Simulation summary

Crystal & Space group & Method & max. atomic moment [Bohr magnetons] & J$_s$ [T] \\
\hline
SrTi3O4 & Cmcm & r2SCAN+U & 0.59 & 0.00 \\